Computed values

Sr$_{3}$P$_{4}$(010) surface [Fdd2], 8.6 Å slab by DFT-HSE06 => valence band maximum below the vacuum level 3.50 eV
Al$_{5}$P$_{3}$As$_{2}$(100) surface [Imm2], 5.9 Å slab by PBE+D3 => E$_{vac}$ − E$_{CBM}$ 5.29 eV